Task: estimate the HSE06 hybrid DFT result for a two-dimensional structure of 3R-MoSe$_{2}$ [R3m, rhombohedral] (2-layer slab) (remark: doubtful).
Answer: conduction band minimum below the vacuum level 3.83 eV

Task: estimate the PW91 result for orthorhombic AgInS$_{2}$(110) (slab thickness = 10.6 Å).
Answer: conduction band minimum below the vacuum level 5.05 eV

Q: What does r²SCAN+D3(BJ) give for a sheet of WMoS3Se [Cm] (2 layers) (remark: doubtful)?
A: The conduction band minimum below the vacuum level is 4.65 eV.

Q: What does GGA-PBEsol give for ordered Sn$_{0.5}$Si$_{0.5}$O$_{2}$(110) [C222$_{1}$, orthorhombic] (slab thickness = 5.1 Å)?
A: The conduction band minimum below the vacuum level is 5.59 eV.

Q: What does PBE+D3(BJ) give for a two-dimensional structure of InOCl [Pmmn, orthorhombic] (2-layer slab)?
A: The conduction band minimum below the vacuum level is 5.13 eV.

Task: estimate the GGA-PBE result for the (110) surface of zinc-blende SiGe [F-43m] (7.9 Å film, hydrogen-capped).
Answer: conduction band minimum below the vacuum level 3.35 eV

Q: What does HSE06@PBE give for a two-dimensional structure of ordered Sn$_{0.5}$Ge$_{0.5}$S$_{0.5}$Se$_{0.5}$ [P2$_{1}$/m, monoclinic] (1 monolayer)?
A: The conduction band minimum below the vacuum level is 3.56 eV.

Task: estimate the rSCAN result for ordered Ga$_{0.5}$Al$_{0.5}$N(11$\bar{2}$0) [R$\bar{3}$m, rhombohedral] (slab thickness = 8.8 Å).
Answer: conduction band minimum below the vacuum level 4.18 eV

Q: What does GGA-PBE give for a cadmium dopant on a gallium site (site 1 of 4) in a sheet of In$_{2}$Ga$_{4}$SeS$_{5}$ (1 out of 12) (remark: doubtful)?
A: The conduction band minimum below the vacuum level is 5.71 eV.

Q: What does PBE0@PBE give for a two-dimensional structure of Hf$_{2}$ZrS$_{2}$Se$_{4}$ [Cm, monoclinic] (2-layer slab)?
A: The conduction band minimum below the vacuum level is 4.50 eV.

Q: What does r2SCAN meta-GGA give for Rb$_{5}$H$_{4}$Cl(001) [I4/mmm, tetragonal] (slab thickness = 6.2 Å)?
A: The conduction band minimum below the vacuum level is 0.40 eV.

Task: estimate the GGA-PBE result for corundum-type In$_{2}$O$_{3}$(0001) [R$\bar{3}$c, rhombohedral] (slab thickness = 4.9 Å).
Answer: conduction band minimum below the vacuum level 4.42 eV
In the lab, In2O3 (Ia-3) shows an electron affinity of 4.5 eV.